## triclinic V$_{3}$S$_{5}$ (No. 2), W at the vanadium position (site 2 of 4), substitution level 1/12
DFT (PBEsol) results
unit-cell edge length a: 5.546 Å
b lattice parameter: 6.668 Å
c lattice constant: 7.752 Å
⟨d⟩ from the doped site to its 6 NNs: 2.413 Å
change in average atomic volume: 0.810 %

## (10$\bar{1}$0)-oriented hexagonal Ba$_{2}$Au$_{6}$Ge$_{3}$ surface (No. 189), film thickness 6.8 Å
hybrid DFT (HSE06) results
calculated bandgap energy: 0.00 eV

## Pd5Cu2Sb (Fmmm), Zn substituting for Cu, 1 in 8
DFT (r2SCAN) results
substitutional energy: -1.10 eV

## (110)-oriented tetragonal TaAu$_{2}$Cu surface (No. 99), film thickness 6.1 Å
MS-PBEl results
remark: doubtful: it includes the strain energy of another functional's geometry
E$_{surf}$: 1.62 J m-2

## hexagonal YH3O3 (P63/m), (10-10) surface, 10.8 Å film
hybrid DFT (HSE06) results
electron affinity: 1.38 eV

## KAgRuF6 (P312), neutral K interstitial, 27-atom cell
DFT (r2SCAN) results
calculated max. energy gap near E$_{F}$: 1.345 eV
calculated energy separation between the highest filled and lowest empty states: 0.000 eV

## tetragonal ScPtAu (No. 107)
hybrid DFT (HSE06) results
C$_{44}$: 60.26 GPa
Poisson's ratio ν$_{H}$ in the Hill approximation: 0.350

## orthorhombic CoCuInBi (No. 31)
DFT (PBEsol) results
electronic density of states near the Fermi level (within about 0.4 eV): 0.668 states/eV per atom
G$_{VRH}$: 40.82 GPa
VRH Young's modulus: 108.3 GPa
Poisson's ratio ν$_{H}$ in the Hill approximation: 0.327
longitudinal wave velocity of the polycrystalline aggregate: 3.861 km s⁻¹
polycrystalline shear wave velocity: 1.957 km s⁻¹

## Sr5Mg, (10-10) film, about 12 Å thick ({11-20} on the underlying hexagonal axes), with Cd for the outermost Sr
DFT (r2SCAN) results
remark: doubtful
electronic density of states near the Fermi level (within about 0.2 eV): 1.035 states/eV per atom

## (110)-oriented cubic YScZnIn surface (No. 216), film thickness 10.0 Å
HSE12s results
electronic density of states near the Fermi level (within about 0.2 eV): 0.699 states/eV per atom

## (010)-oriented monoclinic IrIn surface (No. 12), film thickness 4.4 Å
DFT (r2SCAN) results
work function: 4.64 eV

## Si3C2Ge (Cm)
DFT (PBEsol) results
electronic density of states near the Fermi level (within about 0.2 eV): 0.214 states/eV per atom